First-principles data

formula	symmetry	system	theory	remark	result
InGaZnO4 (amorphous, low density, 5.24 g/cm³)	-	In atom (neighbours O at 2.02, 2.16, 2.20 and 2.38 Å; nearest metal In at 3.11 Å; 2.03 Å from the defect) with the most spin in its sphere at an O vacancy (charge +1; the missing O was bonded to 3 In and 1 Zn; nearest metals In at 1.6 Å, In at 2.0 Å, In at 2.8 Å, Zn at 2.8 Å and Zn at 3.3 Å)	LAK on r2SCAN geometries	not checked against measurements; a learned potential made the glass; the isotropic part lacks core polarization; this form is never the stable one in HSE06	¹¹⁵In isotropic hyperfine coupling constant 1770 MHz; smallest-magnitude principal value of the ¹¹⁵In hyperfine tensor 1698 MHz; ¹¹⁵In hyperfine coupling tensor principal component (intermediate in magnitude) 1702 MHz; largest-magnitude principal value of the ¹¹⁵In hyperfine tensor 1908 MHz
gaseous CH2FCH2F⁻	-	doublet, in loosely held pieces, anion of: 1,2-difluoroethane	ωB97X-D3(BJ)	the ion is at best metastable	least positive Hirshfeld partial charge among the fluorine atoms -0.74 e; maximum Hirshfeld atomic charge q_max(F) -0.18 e; lowest Hirshfeld spin population on a single F atom 0.00; maximum Hirshfeld N_α − N_β on one F atom 0.02
Ge-Ge scission by OH⁻(aq) (Ge model cluster: GeH(GeH3)F-GeH3)	-	associative pathway, 3 additional explicit waters, etchant concentration 1 mol/L	ωB97M-V/C-PCM//B3LYP-D4	this method missed its lab check; ωB97M-V's barriers for Ge and SiGe are far above those from measured etch rates	activation free energy at 25 °C (largest rise from the reactants or any earlier minimum) 86.6 kJ mol⁻¹; log10 of the Eyring rate constant per bond (s⁻¹) at 25 °C and 1 M etchant -2.4
slab model of the antipolar orthorhombic Pbca Hf0.5Zr0.5O2 (210) surface (free-standing, 3 cation layers)	-	indexing cell: 10.0 × 5.2 × 5.1 Å, cation order: alternating Hf/Zr planes, adsorbates: none	r2SCAN+rVV10	not checked against measurements; it may have no barrier to the lower form; only metastable	mean d(M–O_2c) at the surface 2.02 Å; mean QTAIM charge of surface O with 2 nearest-neighbour cations -1.26 e; mean d(M–O_3c) at the surface 2.14 Å; mean QTAIM charge of surface O with 3 nearest-neighbour cations -1.32 e
reaction Mo(N(CH3)2)2* + H* → Mo(N(CH3)2)* + HN(CH3)2* on Mo(111)	-	-	harmonic transition-state theory on r2SCAN+rVV10//rev-vdW-DF2	the same calculation in rev-vdW-DF2 missed its lab check on barriers	log10 k_b (s⁻¹ per site, unit coverages) at 300 °C 7.6
monoclinic hafnia	P21/c, no. 14	Ag replacing Hf, overall spin moment 0 μB when the defect charge is +1, 1 μB when it is 0	hybrid DFT (HSE06)	one charge is never the lowest (negative U); one vibration describes it poorly; from an extrapolated curve; such values missed their lab check	Huang–Rhys factor on the q = +1 potential energy surface, starting from the q = 0 structure 54
α-AlF3(01-12) with one added AlF3 unit	-	reaction Al* + F* + SiCl4(g) → AlCl* + SiFCl3(g) at the added Al atom (originally bonded to 5 F), 1.92 nm² cell	r2SCAN+rVV10	not checked against measurements	ΔE_rxn for the ligand-uptake step -0.23 eV
β-silicon nitride	P63/m, no. 176	Sb replacing Si, overall spin moment 0 μB when the defect charge is -1, 1 μB when it is -2	hybrid DFT (HSE06)	it has rearranged away from the named sites; such energies were too low in their lab check	vertical photoionisation energy for electron release from charge state -2 1.78 eV; vertical PL energy, valence band hole captured by the defect at q = -2 3.99 eV
the gas-phase reaction Zr(NMe2)3(NEt2) → Zr(NMe2)3 + NEt2	-	-	CCSD(T)//PBE0-D3(BJ)	not checked against measurements	bond dissociation enthalpy at 298 K 373.5 kJ mol⁻¹
methylated a-SiO2 slab modeling SiOCH, bearing 2.8 Si-CH3 groups and 1.4 OH groups per nm²	-	reaction O-H* + Ru(EtCp)2 → O-Ru(EtCp)* + EtCpH (Ru(EtCp)2 = bis(ethylcyclopentadienyl)ruthenium) at a full inhibitor layer of butylphosphonic acid (bound by BuPO3H2 + OH* → PC4H10O3* + H2O; 0.7 per nm²), 1.45 nm² surface unit cell, gas-phase pressure of 10 Pa	transition-state theory on r2SCAN+rVV10	not checked against measurements; one patch of a glass that a learned potential made; the slab may have a lower form; with estimated vibrations	lg(r_net / s⁻¹) per site, competing pathways excluded, T = 150 °C -24.0; lg(r_net / s⁻¹) per site, competing pathways excluded, T = 250 °C -18.6; lg(r_net / s⁻¹) per site, competing pathways excluded, T = 350 °C -15.2
α-Ga2O3	R-3c	interstitial As	hybrid DFT (HSE06)	the guest may have taken a host atom's site	d_min(As–O), q = +5 1.77 Å
Zr on the Ga site at the 180° domain boundary on the (10-10) plane in wurtzite GaN	-	inversion domain boundary of zigzag IDB* type, charge state +1, wall area per defect 99 Å², wall advancing as a flat plane	LDA on r2SCAN+rVV10 geometries	not checked against measurements	domain-wall motion barrier without the defect, for the same wall area 3.459 eV
ligand-exchange pathway from SiH(CH3)3 + Zn(C2H5)2 to Si(CH2CH3)(CH3)3 + ZnH(C2H5) in the gas phase	-	-	ωB97M-V//ωB97X-D3(BJ)	not checked against measurements	enthalpic barrier at 298 K from infinitely separated reactants along the singlet reaction path 138.7 kJ mol⁻¹
I-loss channel forming SiH⁻ in DEA to gaseous SiHI	-	-	r2SCAN-D4//ωB97X-D3(BJ)	not checked against measurements	thermochemical threshold at 0 K 1.57 eV
3C-gallium phosphide	-	Hf replacing Ga, q = +1, n_def = 1 × 10²⁰ cm⁻³, no scattering by free carriers	PBEsol (partly with r2SCAN force constants) + T-matrix and Boltzmann transport	the same calculation in r2SCAN missed its lab check on dopants that give free carriers; from a small supercell, whose images affect the defect strongly	average mass-only phonon-defect scattering rate at 0.5 THz 0.029 ns⁻¹; average mass-only phonon-defect scattering rate at 1 THz 0.69 ns⁻¹; average mass-only phonon-defect scattering rate at 1.5 THz 9.1 ns⁻¹; average mass-only phonon-defect scattering rate at 2 THz 120 ns⁻¹; average mass-only phonon-defect scattering rate at 3 THz 27 ns⁻¹
bixbyite In2O3	Ia-3	Ge on In's site, S6-symmetric In site, charge +1, no free-carrier scattering, 1e20 defects/cm³	PBEsol (partly with r2SCAN force constants) + T-matrix and Boltzmann transport	the same calculation in r2SCAN missed its lab check on dopants that give free carriers	κ_lat at room temperature with the defects modeled as pure mass disorder 12.6 W/(m·K)
N_O in amorphous In-Zn oxide (In:Zn = 1:5)	-	on a host O site, original nearest neighbours Zn (1.98 Å), Zn (2.01 Å), In (2.16 Å) and In (2.23 Å)	DD-PBE0	a learned potential made the glass; not checked against measurements, and a related check on crystals missed; a single hole may be bound too weakly; one site in one model	effective correlation energy U -0.07 eV
substitutional C on the Si site near the SiO2/4H-SiC(1-100) interface	-	1.1 Å into the 4H-SiC from interface 1, at a site bonded to 3 C + 1 O	HISS	one site in one model; includes a wider rearrangement of the stack; its rebonding leaves an atom further out short of a bond; the same calculation in HSE06 missed its lab check	defect level (+2/0) above E_V of 4H-SiC 0.27 eV
the gas-phase ion-pair formation e⁻ + Zn(NHtBu) → Zn⁺ + NHtBu⁻ + e⁻	-	-	CCSD(T)//ωB97X-D3(BJ)	not checked against measurements	thermochemical threshold at 0 K 9.51 eV
wurtzite gallium nitride	-	Ge replacing N, ground-state configuration in each charge state	hybrid DFT (HSE06)	not checked against measurements	(+/0) thermodynamic transition level above the valence band edge 1.38 eV; dε(+1/0)/dP, referenced to the VBM 2 meV/GPa; pressure dependence of the (+1/0) level depth below E_C, d(E_C − E_T)/dP 36 meV/GPa
a-InGaZnO (In:Ga:Zn = 2:2:1)	-	28 Ga atoms, quenched structure 5, no defects	DFT (r2SCAN)	not checked against measurements; a learned potential made the glass	mean Ga 1s core-level binding-energy shift in the initial-state approximation for the 14 sites bonded to 4 O, with respect to the mean of all Ga sites 0.01 eV; mean Ga 1s core-level binding-energy shift in the initial-state approximation for the 12 sites bonded to 5 O, with respect to the mean of all Ga sites -0.01 eV
4H-silicon carbide	-	vacant C site adjacent to B replacing Si, hexagonal (h) C site and quasicubic (k) Si site, spin moment 0 μB (q = +1) and 1 μB (q = 0), metastable at q = +1	DD-r2SCAN	such barriers missed their lab check, and real ones can be far lower	Marcus barrier for conduction-band electron capture by the +1 charge state 0.33 eV; classical hole-capture energy barrier from the crossing of the configuration-coordinate curves, initial charge 0 1.94 eV; Marcus hole-capture barrier, q = 0 1.48 eV
the gas-phase dissociative ionization e⁻ + InH3(NCMe) → InH2(NCMe)⁺ + H + 2 e⁻	-	NCMe: acetonitrile	PBE0-D3(BJ)//ωB97X-D3(BJ)	not checked against measurements	thermochemical threshold at 0 K 8.35 eV
a-InGaZnO (In:Ga:Zn = 2:1:1)	-	O atom (bonded to 2 In and 1 Ga; 3.59 Å from the defect) at interstitial H (charge -1; as a hydroxyl; nearest metals Ga at 2.4 Å, Ga at 2.7 Å, In at 2.7 Å, Ga at 2.8 Å and Ga at 3.1 Å)	DFT (r2SCAN)	such values missed their lab check; a learned potential made the glass; the structure isn't a minimum in HSE06; it may ionize in a larger cell; metals trap two of the electrons, and in HSE06 such forms are almost never as stable as charge +1; the sign means little, as η is near 1	¹⁷O quadrupole coupling constant (C_Q) 3.21 MHz; electric field gradient asymmetry parameter 0.93
W2C (ditungsten carbide)	P-31m, no. 162	H_{i} migration, tunnelling ignored, direction of most rapid transport, along the (001) planes	PBEsol + harmonic transition-state theory on rescaled r2SCAN geometries and vibrations	not checked against measurements; most of the impurity would be trapped at vacancies, so a measured diffusivity would be lower; reaching this path from the most stable site may cost more	log₁₀[D(100 °C)/(m² s⁻¹)] -13.7; log₁₀[D(400 °C)/(m² s⁻¹)] -10.7; log₁₀[D(800 °C)/(m² s⁻¹)] -9.3; diffusion activation energy Q (from the slope of the Arrhenius plot at 400 °C) 0.49 eV; log10 of the diffusion pre-exponential factor D_0 (m²/s) at 400 °C -7.0
Al2O3 (amorphous, 7.2 surface OH per nm²)	-	Cl atom (bonded to Ta) of intact adsorbed TaCl5, at a coverage of 0.90/nm²	r2SCAN on r2SCAN+rVV10 geometries	one small patch, and a learned potential made the glass; the surface is metastable, as it has a lower form; a bond of the surface opens	Bader atomic charge q(Cl) in the electronic ground state -0.60 e; final-state partial charge on Cl from Bader analysis, including the charge of the core hole 0.07 e; adsorbate's uptake of Bader electrons in response to core ionisation (overstates the charge transfer) 0.17
antiparallel bilayer of HfSe2 with its upper layer shifted 5/12 of the cell's long diagonal from AbC CbA stacking	-	sites lettered from the bottom, anions in capitals, AbC AcB is at 1/3	r2SCAN+rVV10	not checked against measurements	E_tot − E_tot(AbC AcB stacking) 7.31 meV per unit cell; interlayer distance between facing atomic planes 3.247 Å; potential step (top vacuum minus bottom vacuum) 40.7 mV
the reaction RuO(C6H6)* → Ru(C6H6)* + O* on Ru(10-11)	-	-	RPBE//rev-vdW-DF2	this method puts whole depositions too far uphill	energy of reaction with all species adsorbed separately -0.09 eV
dissociation of star-shaped C4* into CCC* and C* on Ir(211)	-	star-C4: three bare carbon atoms around a fourth	harmonic transition-state theory on RPBE//rev-vdW-DF2	-	log10 k_b (s⁻¹ per site, unit coverages) at 300 °C -1.4
[Co(OH)3(H2O)3] = [Co(OH)4(H2O)2]⁻ + H⁺ in aqueous solution	-	-	DLPNO-CCSD(T)/CBS//B3LYP-D4 plus ωB97M-V/SMD solvation with no outer waters and a literature proton hydration energy	the same calculation in ωB97M-V/SMD missed its lab check; the method's mean absolute error on like measurements is 4.4 log units; a large T1 diagnostic	negative base-10 logarithm of the acid dissociation constant at 25 °C 15.0
ScAl7N8	Cm, no. 8	Cl replacing N, ordered alloy, Wyckoff position 2a, coordinated by 4 Al at an average distance of 1.94 Å	DD-RSH-CAM	-	(2+/0) thermodynamic transition level above the valence band edge 5.34 eV; (2+/0) thermodynamic transition level below the conduction band edge 0.67 eV
diamond cubic silicon	-	Zn at a substitutional site adjacent to Zn at a substitutional site, charge -1, spin 1/2, about C2h symmetry, nucleus: Si with 1 Zn at 2.33 Å and 3 Si at 2.33 to 2.36 Å, 4.02 Å from the atom with the most spin, mean of 2 alike	hybrid DFT (HSE06)	probably depends on the cell's size; rough, as it's sensitive to the k-mesh; the isotropic part lacks core polarization	²⁹Si A-tensor principal component of least magnitude 7.53 MHz; intermediate-magnitude principal value of the ²⁹Si hyperfine tensor 9.30 MHz; largest-magnitude principal value of the ²⁹Si hyperfine tensor 10.5 MHz